First-principles data

Within r2SCAN+rVV10 with HSE06 band edges, Fm-3m PbTe(100) on C2/m Sc2Si2O7(010) is found to have a valence band discontinuity ΔE<sub>v</sub> (positive if higher in PbTe) of 3.40 eV and a conduction band discontinuity ΔE<sub>c</sub> (positive if higher in PbTe) of -2.61 eV.
Within r2SCAN+rVV10, molybdenum disulfide (0001) (P6<sub>3</sub>/mmc) deposited on Ba<sub>2</sub>BiSbO<sub>6</sub> (0001) (R-3) is found to have an ideal work of separation (W<sub>sep</sub>) of 0.296 J/m², a d<sub>min</sub> (film–substrate) of 3.20 Å and an interface dipole of 0.905 eV.
Within r2SCAN+rVV10, Fm-3m Au(100) on Fm-3m RbF(100) is found to have a d<sub>min</sub> (film–substrate) of 2.46 Å and an interface dipole of 1.44 eV.
the In<sub>0.5625</sub>Ga<sub>0.4375</sub>As<sub>0.3125</sub>P<sub>0.6875</sub>–In<sub>0.5625</sub>Al<sub>0.4375</sub>As<sub>0.125</sub>P<sub>0.875</sub> heterointerface (substrate: InP(001)) was studied in HSE06 with spin–orbit coupling, where its valence band discontinuity ΔE<sub>v</sub> (positive if higher in In<sub>0.5625</sub>Ga<sub>0.4375</sub>As<sub>0.3125</sub>P<sub>0.6875</sub>) equals 0.279 eV and its calculated band gap of In<sub>0.5625</sub>Ga<sub>0.4375</sub>As<sub>0.3125</sub>P<sub>0.6875</sub> equals 1.13 eV.